Calculations on V substituting for Mn in Mn2Pt9Sn (P4/mmm) (1 in 4) with r2SCAN meta-GGA yield an average DOS within approximately ±0.4 eV of the Fermi level of 0.644 states/eV per atom, a degree of spin polarisation around E_F of 18.94 %, a net μ_spin per cell of 15.79 Bohr magnetons and a largest on-site spin moment of 4.230 Bohr magnetons.

With BEEF-vdW, we obtain for the RuPtAl₄ (11-20) surface (R-3m, rhombohedral) (t_film = 4.1 Å) a work function φ of 4.54 eV.

With HSE12+SOC, we obtain for Li₄SrBi₂ (R-3m, rhombohedral) a calculated energy band gap of 0.52 eV.

With r2SCAN meta-GGA, we obtain for the MgSc₃Ni₂ (101) surface (P4/mmm, tetragonal) (t_film = 9.1 Å) an average DOS within approximately ±0.2 eV of the Fermi level of 0.878 states/eV per atom.